Mn2Au3Al (space group P4mm), Ag substituting for Au (next to 4 Al, 1 Au and 5 Mn), 1 in 12
functional: DFT-HSE06
electronic density of states near the Fermi level (within about 0.4 eV): 0.222 states/eV per atom
DOS spin polarization near E_F: 4.95 %
total magnetization of the cell: 35.71 μ_B
highest spin magnetic moment among all atomic sites: 4.450 μ_B

VNbO4 (space group C2/c), (010) surface, 10.0 Å film
functional: HSE12
remark: doubtful: it includes the strain energy of another functional's geometry
γ_surf: 0.1 J/m²

SnGaAu4Sb2 (space group No. 139), Sb_Au^{×} center (next to 1 Ga, 4 Sb and 1 Sn), 32-atom simulation cell
functional: SCAN+rVV10
electronic density of states near the Fermi level (within about 0.4 eV): 0.403 states/eV per atom

Sc4PAsSb2 (space group No. 10), Se_As center, on 1 of 4 sublattice sites
functional: DFT-r2SCAN
unit-cell edge length a: 6.853 Å
lattice constant b: 3.956 Å
lattice parameter c: 6.984 Å
average of the 6 shortest interatomic distances from the doping site: 2.792 Å
relative variation of the volume per atom: -0.004 %

(001)-oriented FeTeO3F surface (space group No. 14), 12.3 Å thin film
functional: HSE12s
remark: not the ground state
calculated energy band gap: 3.2 eV

WAl12 (space group Im-3), Be substituting for Al, 4.17% Be
functional: DFT-r2SCAN
electronic density of states near the Fermi level (within about 0.4 eV): 0.354 states/eV per atom

Ga5InP4As2 (space group No. 21), Sn_Ga center (site 1 of 3), on 1 of 10 sublattice sites
functional: DFT-HSE06
calculated max. energy gap near E_F: 1.258 eV
calculated energy gap between occupied and unoccupied states: 0.000 eV

CdZnGe2P2As2 (space group No. 5)
functional: DFT-HSE06
mixing energy relative to CdGePAs and ZnGePAs in the C2 structure: 9.746 meV/atom

A-type Y2O3 (space group P-3m1), P substituting for O (6-fold site), 1 in 18
functional: r²SCAN+D3(BJ)
remark: doubtful: differences from other cells or methods may come from unequal k-meshes, smearings or other settings
highest spin magnetic moment among all atomic sites: 0.579 μ_B

(110)-oriented AlNiGe surface (space group No. 216), 7.9 Å thin film
functional: HSEsol
remark: doubtful
electronic density of states near the Fermi level (within about 0.2 eV): 0.462 states/eV per atom

GaZr2Hf2Si (space group No. 5)
functional: OFR2
cell volume per atom: 19 A^3/atom

Ga2Co3Ge2 (space group No. 71)
functional: SG4
electronic density of states near the Fermi level (within about 0.2 eV): 0.548 states/eV per atom

Nb5Ta3N8 (space group No. 187)
functional: DFT-PBEsol
heat of formation: -1.3 eV atom⁻¹

(010)-oriented AlCdCuTe3 surface (space group No. 8), 8.7 Å thin film
functional: PET-OMat-S (machine-learned potential)
γ_surf: 0.3 J/m²

Ir5W4Mg (space group No. 123)
functional: r²SCAN+D3(BJ)
electronic density of states near the Fermi level (within about 0.2 eV): 0.430 states/eV per atom

(101)-oriented NiGe4 surface (space group No. 125), 3.8 Å thin film
functional: SevenNet-0 (machine-learned potential)
γ_surf: 0.4 J/m²

SrMg5Te2Se4 (space group C2)
functional: DFT-r2SCAN
heat of formation: -1.4 eV atom⁻¹

Mn4VFeAl2 (space group P4/mmm)
functional: DFT-PBEsol
remark: doubtful
electronic density of states near the Fermi level (within about 0.4 eV): 0.893 states/eV per atom
DOS spin polarization near E_F: -29.15 %
highest spin magnetic moment among all atomic sites: 1.442 μ_B

IrCoNiAl3 (space group Amm2)
functional: DFT-HSE06
electronic density of states near the Fermi level (within about 0.2 eV): 0.180 states/eV per atom
DOS spin polarization near E_F: 28.89 %
highest spin magnetic moment among all atomic sites: 1.447 μ_B

(010)-oriented Ni4Co2La3 surface (space group No. 12), 4.0 Å thin film
functional: r²SCAN+rVV10
electron work function: 3.2 eV

(110)-oriented ScTe surface (space group No. 129), 11.3 Å thin film
functional: PET-OMAD-S (machine-learned potential)
γ_surf: 0.4 J/m²

NbWSe4 (space group Pm)
functional: HISS+SOC
electronic density of states near the Fermi level (within about 0.4 eV): 0.303 states/eV per atom

Al4In2P5Sb (space group No. 156), In_i^{×} center, 36-atom simulation cell
functional: DFT-HSE06
remark: doubtful
total magnetization of the cell: 0.500 μ_B
highest spin magnetic moment among all atomic sites: 0.009 μ_B

LaZnF5 (space group C2/c), neutral Cu interstitial, 28-atom cell
functional: DFT-r2SCAN
maximum displacement of a host atom from its unrelaxed position: 1.644 Å